Simulation summary

Ge7Si (P3m1, trigonal), neutral germanium vacancy (site 4 of 7), 32-atom cell | GFN1-xTB (tight binding) | computed gap between filled and empty levels 0.000 eV
MoSeTe (P-3m1, trigonal), neutral tellurium self-interstitial, 24-atom cell | LDA | computed gap between filled and empty levels 0.000 eV
CsHgSb (P63/mmc, hexagonal), tellurium on the antimony site, 1 in 8 | PBEsol | computed gap between filled and empty levels 0.000 eV
ZnInAlS4 (R3m, rhombohedral), tin on the indium site, 1 in 4 | PBEsol+D3(BJ) | computed gap between filled and empty levels 0.000 eV
In2SbAs (P-4m2, tetragonal), neutral arsenic antisite on the indium site (next to 4 As), 32-atom cell | r²SCAN | computed gap between filled and empty levels 0.000 eV
BeZn3O4 (I-42m, tetragonal), neutral zinc vacancy (site 1 of 2), 32-atom cell | HSE06@PBE | computed gap between filled and empty levels 1.607 eV | net spin moment of the cell 2 μB | largest spin moment on one atom 0.264 μB
KHgAs (P63/mmc, hexagonal) | PBE+D3 | computed gap between filled and empty levels 0.000 eV
In4AlP3Sb2 (Cm, monoclinic), tellurium on the antimony site (next to 3 Al and 1 In), 1 in 6 | r²SCAN | computed gap between filled and empty levels 0.000 eV
In2Ga3As3Sb2 (P1, triclinic), germanium on the antimony site (next to 1 Ga and 3 In), 1 in 6 | HSE06 | computed gap between filled and empty levels 0.000 eV
InGaSeTe (P-6m2, hexagonal) | optB88-vdW | computed gap between filled and empty levels 0.040 eV
B2NP (R3m, rhombohedral) | LDA | computed gap between filled and empty levels 0.132 eV
SnSi2CGe2 (P3m1, trigonal), bismuth on the germanium site (3-fold site), under -2% of biaxial strain in the (0001) plane (on the ordered crystal's own axes), 1 in 8 | HSEsol | computed gap between filled and empty levels 0.000 eV
InAs (I-4m2), under -1% of biaxial strain in the (001) plane | PBE+D4 | computed gap between filled and empty levels 0.000 eV
SnGe4Si7 (Cm, monoclinic), phosphorus on the silicon site (site 2 of 7), 3.57% P | PBE | computed gap between filled and empty levels 0.000 eV
TlVC2 (R3m, rhombohedral), neutral thallium self-interstitial, 28-atom cell | BLYP | computed gap between filled and empty levels 0.000 eV
Cu2InGaSe4 (I-4), Hg substituting for Ga, 1 in 4 | PBEsol | computed gap between filled and empty levels 0.000 eV
Sb2AsNF (C2/m, monoclinic), neutral fluorine self-interstitial, 30-atom cell | PBE | computed gap between filled and empty levels 0.000 eV
15R-SiC (R3m), neutral Si-on-C antisite (site 2 of 5), 40-atom cell | HSE06@PBE | computed gap between filled and empty levels 1.138 eV
SnPN3 (Amm2, orthorhombic), neutral phosphorus vacancy, 30-atom cell | r2SCAN0 | computed gap between filled and empty levels 2.379 eV | net spin moment of the cell 5 μB | largest spin moment on one atom 1.123 μB
Cd3ZnS4 (P3m1, trigonal), phosphorus on the sulfur site (site 1 of 4), under -2.4% of biaxial strain in the (0001) plane (on the ordered crystal's own axes), 25% P | revPBE | computed gap between filled and empty levels 0.000 eV
SnSSe (Cm, monoclinic), bismuth on the tin site (next to 3 S and 3 Se), 12.5% Bi | LDA | computed gap between filled and empty levels 0.000 eV
C, substitutional nitrogen in a sheet, 1 in 32 | BLYP (remark: doubtful: the moment doesn't fit the electron count, so bands are partly filled on this k-mesh) | computed gap between filled and empty levels 0.000 eV
Al6P2AsSb3 (Pmm2), Cd substituting for Al (site 5 of 6), 1 in 24 | PBE | computed gap between filled and empty levels 0.000 eV
Ca3SiO (Imma, orthorhombic), indium on the calcium site (10-fold site), 8.33% In | PBE+D3(BJ) | computed gap between filled and empty levels 0.000 eV